[TeF(OH)3(H2O)](aq) + HF(aq) = [TeF2(OH)2(H2O)](aq) + H2O; r2SCAN-D4/SMD//B3LYP-D4 with 12 explicit outer waters (remark: not checked against measurements, and ωB97M-V/SMD's mean absolute error on binding constants is 1.8 log units); decimal logarithm of the equilibrium constant K at 25 °C: 2.5
the aqueous equilibrium [Si(OH)4] + C3H4O4 ⇌ [Si(C3H3O4)(OH)3(H2O)], ligand, in any protonation state: malonate; PBE0-D3(BJ)/SMD//B3LYP-D4 with 12 explicit outer waters (remark: not checked against measurements, and ωB97M-V/SMD's mean absolute error on binding constants is 1.8 log units); decimal logarithm of the equilibrium constant K at 25 °C: -7.9